DFT results

When interstitial H near the interface of SiO2 on relaxed Si0.75Ge0.25(001) (Si0.75Ge0.25 side of interface 1, 0.2 Å in, coordinated by 2 Si when charged +1 and by 1 Si when charged -1) is calculated with TASK (remark: one site in one model; a metastable level in HSE06; its depth differs with its charge; the same calculation in HSE06 missed its lab check), the thermodynamic charge transition level ε(0/-1) referenced to the Si0.75Ge0.25 valence band maximum is 0.39 eV.